Simulation summary

According to PBEsol, RhPdAs (P-62m) has a calculated band gap of 0.00 eV.

At the PBEsol+DMFT level, LiCa2RuO6 (I4/m) (+1.6% uniaxial strain along [110], other dimensions held) shows a calculated band gap of 0.00 eV.